Calculated properties

Crystal	Space group	System	Method	Remark	Result
L12 Rh₃Nb	-	Ta substitutional on Rh, 8.33% Ta	HSE06 hybrid DFT	-	density of electronic states g(E) within roughly 0.4 eV on either side of the Fermi level 0.481 states/eV per atom
TiRhSi	Pnma	-	r2SCAN meta-GGA	-	density of electronic states g(E) within roughly 0.4 eV on either side of the Fermi level 0.692 states/eV per atom; Voigt–Reuss–Hill shear modulus 99.37 GPa; Young's modulus (Voigt–Reuss–Hill average) 256.0 GPa; ν (Hill average) 0.288; speed of sound (longitudinal, polycrystalline) 6.954 km s⁻¹; polycrystalline shear wave velocity 3.792 km s⁻¹
Sr2AuZn4Al3	P-4m2	neutral Al vacancy (4-fold site), 40-atom cell	DFT (PBEsol)	-	density of electronic states g(E) within roughly 0.4 eV on either side of the Fermi level 0.461 states/eV per atom
Pt3Bi4Te2	P31m	I substituting for Te, 1 in 6	DFT-LDA	-	density of electronic states g(E) within roughly 0.4 eV on either side of the Fermi level 0.452 states/eV per atom
MoHfSi	P31m, no. 157	Nb substitutional on Mo, 1 in 9	DFT (PBEsol)	-	density of electronic states g(E) within roughly 0.4 eV on either side of the Fermi level 0.850 states/eV per atom
TaFe4Au	F-43m	neutral Au vacancy, 24-atom cell	DFT (PBEsol)	-	density of electronic states g(E) within roughly 0.4 eV on either side of the Fermi level 0.876 states/eV per atom; spin polarisation in the vicinity of the Fermi level -10.74 %; total magnetization of the cell 23.65 Bohr magnetons; maximum atom-resolved spin moment 1.746 Bohr magnetons
Pd₅Mn	Amm2, no. 38	neutral Mn antisite on the Pd site (site 3 of 3), 36-atom cell	vdW-DF-cx	-	density of electronic states g(E) within roughly 0.4 eV on either side of the Fermi level 1.098 states/eV per atom; spin polarisation in the vicinity of the Fermi level 2.53 %; total magnetization of the cell 4.772 Bohr magnetons; maximum atom-resolved spin moment 3.798 Bohr magnetons
SnPt₂Ca₂	C2/m, no. 12	In substitutional on Sn, 1 in 6	r2SCAN+D3(BJ)	-	density of electronic states g(E) within roughly 0.4 eV on either side of the Fermi level 0.436 states/eV per atom
SnTi₃	Pm-3m, no. 221	-	optB86b-vdW	-	density of electronic states g(E) within roughly 0.4 eV on either side of the Fermi level 1.526 states/eV per atom
PtIrCaSi₂	P4/nmm, no. 129	neutral Ca vacancy, 30-atom cell	HSE06 hybrid DFT	-	density of electronic states g(E) within roughly 0.4 eV on either side of the Fermi level 0.311 states/eV per atom
InIr₂Sc₄	R-3m, no. 166	-	HSE06 hybrid DFT	-	density of electronic states g(E) within roughly 0.4 eV on either side of the Fermi level 0.393 states/eV per atom
ordered Ta₀.₅Nb₀.₅C	P-3m1, no. 164	O substitutional on C (next to 4 Nb and 1 Ta), 6.25% O	r2SCAN meta-GGA	doubtful: differences from other cells or methods may come from unequal k-meshes, smearings or other settings	density of electronic states g(E) within roughly 0.4 eV on either side of the Fermi level 0.407 states/eV per atom
AlB2-type ScB₂	-	Sr substitutional on Sc, 25% Sr	DFT-LDA	-	density of electronic states g(E) within roughly 0.4 eV on either side of the Fermi level 0.368 states/eV per atom
D024 TiPd3	P63/mmc	-	WC	-	density of electronic states g(E) within roughly 0.4 eV on either side of the Fermi level 0.513 states/eV per atom
Al₆VTa	P4/mmm, no. 123	Ge substitutional on Al (next to 8 Al and 4 V), 8.33% Ge	DFT (PBEsol)	-	density of electronic states g(E) within roughly 0.4 eV on either side of the Fermi level 0.365 states/eV per atom
Pt₄SnSe₁₀	P-3m1, no. 164	Bi substitutional on Sn, 1 in 4	GFN1-xTB (tight binding)	-	density of electronic states g(E) within roughly 0.4 eV on either side of the Fermi level 0.286 states/eV per atom
CoRuTa₂Si₂	R-3m, no. 166	neutral Ru self-interstitial, 24-atom cell	r2SCAN meta-GGA	-	density of electronic states g(E) within roughly 0.4 eV on either side of the Fermi level 0.417 states/eV per atom
Rh2Sb	Pnma	neutral Rh vacancy (site 2 of 2), 24-atom cell	OFR2	-	density of electronic states g(E) within roughly 0.4 eV on either side of the Fermi level 0.636 states/eV per atom
InLa₃Mg₂	C2/m, no. 12	Cd substitutional on In, 1 in 4	DFT (PBEsol)	-	density of electronic states g(E) within roughly 0.4 eV on either side of the Fermi level 0.972 states/eV per atom
ZnPd₉Nb₂	P4/mmm, no. 123	neutral Nb vacancy, 24-atom cell	r2SCAN meta-GGA	-	density of electronic states g(E) within roughly 0.4 eV on either side of the Fermi level 0.637 states/eV per atom
In₃CuCa₃Si₂	P31m, no. 157	-	r2SCAN+D3(BJ)	-	density of electronic states g(E) within roughly 0.4 eV on either side of the Fermi level 0.232 states/eV per atom
LiO₈	P-1, no. 2	K substitutional on Li, 1 in 4	SOGGA	doubtful: the average over energy may be far from the value at the Fermi level itself, and can even change the other way	density of electronic states g(E) within roughly 0.4 eV on either side of the Fermi level 0.309 states/eV per atom
Ni₆Ti₇	R-3m, no. 166	-	HSE06 hybrid DFT	-	density of electronic states g(E) within roughly 0.4 eV on either side of the Fermi level 0.879 states/eV per atom
HgSn₂Pb₃Te₆	P-1, no. 2	Bi substitutional on Te (next to 3 Pb and 3 Sn), 1 in 18	DFT-LDA	-	density of electronic states g(E) within roughly 0.4 eV on either side of the Fermi level 0.300 states/eV per atom